Computed values

## α-cristobalite SiO2(101) with 4.9 single silanols per nm², band of the bend of CH bonded to two C and Hf (mixed with the C-C stretch of CH bonded to two C and Hf; the 2nd highest in wavenumber of 5 such; 4 modes per cell) at the reacting site after the step O-H* + Hf(MeCp)2Me(OMe) → O-Hf(MeCp)2(OMe)* + CH4, 1.6 nm² cell
GGA-PBEsol results
remark: not checked against measurements; another conformer than in r2SCAN+rVV10; the product may have lower forms; rough, from few k-points
IR intensity per cell summed over both in-plane directions: 21 km/mol